Simulation summary

Within HSE06, neutral antisite Zr on the Al sublattice (site 1 of 4) in YZr3Al8 [P3m1] (relative to the pure elements, supercell of 36 atoms) (remark: doubtful: it includes the strain energy of another functional's geometry) is found to have an energy of formation of 1.04 eV.